Calculated properties

| Compound | Space group | Case | Functional | Density of states within about 0.4 eV of the Fermi level [states/eV per atom] |
|---|---|---|---|---|
| rhombohedral W₄C₃ | #166 | neutral tungsten self-interstitial, 28-site supercell | r2SCAN | 0.423 |